Calculated properties

* Lu2ScAlO6 (space group C2/m), -3% uniaxial strain along [010]: DFT (PBEsol) electron effective mass 0.58 m_e
* Ag7Zn3 (space group C2/m), -2% biaxial strain in the (001) plane: DFT (r2SCAN) volume 16.1 Å^3/atom
* C2H5N7O4 (space group P2_1/c), at 0.5 GPa: r2SCAN+D3(BJ) maximum distance from N to its first-shell neighbors 1.397 Å, relative volume change -2.407 %
* Cu2ZnGeS2Te2 (space group C2), -1.2% biaxial strain in the (001) plane: SevenNet-l3i5+D3(BJ) (machine-learned potential) volume 22.0 Å^3/atom
* ScPd5Al4 (space group P4/mmm): rev-vdW-DF2 (remark: doubtful: it includes the strain energy of another functional's geometry) E_form -0.88 eV atom⁻¹
* TiMo3N4 (space group P2/m): PET-MAD-S 1.6 (machine-learned potential) E_form -0.84 eV atom⁻¹
* MnFe7 (space group I4/mmm), +5.4% shear strain between [100] and [001]: BEEF-vdW net magnetic moment μ 2.01 μ_B/atom
* Sc2ZnCoGa4 (space group Amm2): DFT (PBEsol) E_form -0.53 eV atom⁻¹